Simulation summary

Task: estimate the optB88-vdW result for Au substituting for Zn in MgHfZn2 in Fm-3m (1 in 16).
Answer: electronic DOS in a window of about ±0.4 eV centered on the Fermi energy 0.330 states/eV per atom

Q: What does MACE-MPA-0 (machine-learned potential) give for RuIrNi2Al4 in R-3m?
A: The bulk modulus B is 198 GPa.

Q: What does rigid-ion Morse (force field) give for a (010)-oriented surface of SrSiO3 in Pna21 (11.3 Å slab)?
A: The surface energy γ is 0.53 J m-2.

Task: estimate the GGA-PBEsol result for a nanosheet of Hf2Se3Te in Pm (layer count 1).
Answer: theoretical electronic band gap 0.00 eV

Task: estimate the WC result for a Pt-for-Ru substitution (PtRu) in B2 RuSi (1 out of 16) (remark: doubtful).
Answer: electronic DOS in a window of about ±0.4 eV centered on the Fermi energy 0.347 states/eV per atom

Task: estimate the optB88-vdW result for an Ag-for-Mg substitution (AgMg) in BaMgCu2 in R-3m (1 out of 8) (remark: doubtful: it includes the strain energy of another functional's geometry).
Answer: ΔE_sub 0.07 eV

Q: What does GGA-PBEsol give for the (110) surface of RuNi4 in I4/m (11.9 Å film)?
A: The surface energy γ is 2.83 J m-2.

Task: estimate the r²SCAN result for a Zn-for-Tl substitution (ZnTl) in PdTl2Br2Cl4 in I4/mmm (1 out of 8).
Answer: ΔE_sub 1.27 eV

Q: What does r²SCAN give for a (11-20)-oriented surface of Hg4ZnSe2Te3 in R3m (6.6 Å slab)?
A: The theoretical electronic band gap is 1.14 eV.

Task: estimate the GGA-PBEsol result for a Zn-for-Al substitution (ZnAl) (site 2 of 2) in BaAl4O7 in C2/c (1 out of 8).
Answer: ΔE_sub 6.21 eV

Q: What does GGA-PBEsol give for MgPt5Al2 in I4/mmm?
A: The elastic stiffness c33 is 264.1 GPa, the elastic stiffness c44 is 95.34 GPa, the VRH Poisson's ratio is 0.325, the polycrystalline longitudinal sound velocity is 4.536 km/s, the transverse elastic wave velocity in the polycrystal is 2.312 km/s and the elastic Debye temperature θ_D is 315.1 K.

Task: estimate the r²SCAN result for a (110)-oriented surface of monoclinic wolframite ScNbO4 (11.0 Å slab).
Answer: E_vac − E_VBM 6.74 eV

Task: estimate the r²SCAN result for In5Ga2N7 in I-4m2.
Answer: formation energy from the elements -0.21 eV per atom

Q: What does GGA-PBEsol give for CdSnAsSb in I212121?
A: The theoretical electronic band gap is 0.00 eV.

Task: estimate the rVV10 result for a N-for-S substitution (NS) (next to 3 Mo) in TiMo3S2Se6 in Cm (1 out of 4).
Answer: electronic DOS in a window of about ±0.4 eV centered on the Fermi energy 0.403 states/eV per atom

Task: estimate the BLYP result for a (11-20)-oriented surface of BaMnPtO6 in P312 (10.2 Å slab) (remark: doubtful: it includes the strain energy of another functional's geometry).
Answer: surface energy γ 0.66 J m-2